| Formula | Space group | Method | Formation energy [eV/atom] |
|---|---|---|---|
| PdInF$_{5}$ | C2/c | r²SCAN | -2.12 |